{"compound": "zinc-blende GaAs", "space_group": "F-43m", "system": "vacancy of Ga next to interstitial H, charge 0, spin 1, about Cs symmetry, nucleus: As with 3 Ga at 2.44 to 2.47 Å, 3.68 Å from the atom with the most spin", "method": "DD-PBE0 on HSE06 geometries", "remark": "the ground state is unsure; rough, as it's sensitive to the k-mesh", "arsenic-75 quadrupolar coupling constant C_Q [MHz]": 33.8}